Simulation summary

Compound; System; Functional; Remark; Smallest bond length d(Mg–O) [angstrom]; d_max(Mg–O) [angstrom]; Mg–Cl bond length to the adsorbate [angstrom]
clean (100) surface of MgO; "surface Mg atom (bonded to 5 O, and to Cl of the adsorbate; level with the adsorbate-free surface's top heavy atom; one of 4 alike) beside intact adsorbed HfCl4, coverage = 0.71/nm2"; r²SCAN+rVV10; a bond of the surface opens; 2.00; 2.30; 2.74